DFT results

- fluorinated m-HfO2(-111) at a coverage of 18.3 F atoms nm⁻², C atom (bonded to 4 C) of intact adsorbed dicobalt hexacarbonyl tert-butylacetylene, θ = 0.76 nm⁻²: r²SCAN on r²SCAN+rVV10 geometries (remark: the surface is metastable, as it has a lower form; a bond of the surface opens) ground-state Bader charge of C 0.15 e
- 4H-SiC in P6_3mc, complex formed by a C-on-Si antisite defect and a substitutional B impurity at the Si site, 4H structure, charge state +1, at the silicon site coordinated by 4 carbon atoms at 1.88 to 1.89 Å: r2SCAN Bader charge of one C atom 3.0 Å from the defect center -2.60 e, Bader charge of one C atom 3.4 Å from the defect center -1.90 e, avg. Bader charge (2 Si sites, 3.8 Å from defect center) 2.71 e, avg. Bader charge (2 Si sites, 4.1 Å from defect center) 2.71 e, Bader charge of one Si atom 4.4 Å from the defect center 2.72 e
- hydroxylated α-Al2O3(0001), with 15.3 bridging OH per nm², C atom (in C2H5Al; bonded to 3 H and Al) of the adsorbed product of the step O-AlMe2* + O → O-AlMe(CH2)* + OH (earlier: AlMe3 monomer binds at O-H and loses Me as CH4), coverage 0.73 per nm²: r²SCAN on r²SCAN+rVV10 geometries (remark: the product may have lower forms) ground-state Bader charge of C -0.68 e, Bader charge of C with the core hole (hole charge included) -1.35 e, screening electrons gained by the adsorbate with the core hole (Bader count, which overstates charge transfer) 0.12